{"formula": "Nb4AsP3", "sg": "Cc", "case": "S substituting for P (site 2 of 3), 1 in 12", "xc": "r2SCAN meta-GGA", "calculated ε(lowest unoccupied) − ε(highest occupied) [eV]": 0.000}
{"formula": "CaZnBiF", "sg": "P4/nmm", "case": "neutral Ca-on-Zn antisite, 32-atom cell, from the pure elements", "xc": "DFT-LDA", "remark": "doubtful: it includes the strain energy of another functional's geometry", "formation energy E_f [eV]": -1.30}
{"formula": "Hf3ZrN4", "sg": "R-3m", "case": "(11-20) surface, 6.4 Å film", "xc": "DFT (PBEsol)", "nearest-neighbor distance averaged over all atoms [Å]": 2.150, "slab thickness between the outermost nuclei [Å]": 4.645, "minimum interatomic distance [Å]": 2.115}
{"formula": "Li2AuGa", "sg": "F-43m, No. 216", "xc": "SevenNet-0 (machine-learned potential)", "formation energy per atom [eV atom⁻¹]": -0.50}
{"formula": "ordered In1.5Ga0.5O3", "sg": "R3, No. 146", "case": "titanium on the gallium site, 1 in 4", "xc": "MACE-MPA-0+D3(BJ) (machine-learned potential)", "substitution energy [eV]": -3.15}
{"formula": "ordered Ga0.5Al0.5Te", "sg": "P3m1, No. 156", "case": "2D sheet, 1 layer", "xc": "PBE+D3", "remark": "doubtful", "valence band maximum below the vacuum level [eV]": 5.43}
{"formula": "(001)-oriented rock-salt MgSe surface", "sg": "Fm-3m, No. 225", "case": "13.6 Å film", "xc": "r2SCAN meta-GGA", "surface energy γ [J/m²]": 0.40}
{"formula": "(010)-oriented ZnGeN2 surface", "sg": "P21/c, No. 14", "case": "12.7 Å film", "xc": "DFT (PBEsol)", "nearest-neighbor distance averaged over all atoms [Å]": 1.878, "slab thickness between the outermost nuclei [Å]": 11.30, "minimum interatomic distance [Å]": 1.762}
{"formula": "In6Ga2Se3S5", "case": "sheet", "xc": "DFT (PBEsol)", "formation energy per atom [eV atom⁻¹]": -0.53}
{"formula": "(101)-oriented rutile GeO2 surface", "sg": "P42/mnm, No. 136", "case": "9.7 Å film", "xc": "DFT (PBEsol)", "conduction band minimum below the vacuum level [eV]": 5.91}
{"formula": "Al3GaP2As2", "sg": "Pm, No. 6", "xc": "GFN1-xTB (tight binding)", "B0 [GPa]": 67}
{"formula": "MgCdZnO3", "sg": "Imm2", "case": "(100) surface, 5.0 Å film", "xc": "DFT (PBEsol)", "conduction band minimum below the vacuum level [eV]": 4.27}
{"formula": "Ni2B", "sg": "I4/mcm, No. 140", "xc": "DFT (PBEsol)", "lattice parameter a [Å]": 4.919, "lattice constant c [Å]": 4.210, "observed": "a = 4.99 Å"}
{"formula": "NiAl7", "sg": "P-1, No. 2", "case": "neutral nitrogen at an interstitial site, 32-atom cell", "xc": "DFT (PBEsol)", "density of electronic states g(E) within roughly 0.4 eV on either side of the Fermi level [states/eV per atom]": 0.398}
{"formula": "hexagonal Ag2O", "xc": "r2SCAN meta-GGA", "density of electronic states g(E) within roughly 0.4 eV on either side of the Fermi level [states/eV per atom]": 0.541}
{"formula": "face-centered cubic Ba", "xc": "WC", "density of electronic states g(E) within roughly 0.2 eV on either side of the Fermi level [states/eV per atom]": 1.673, "⟨vF⟩ [10⁵ m/s]": 2.343}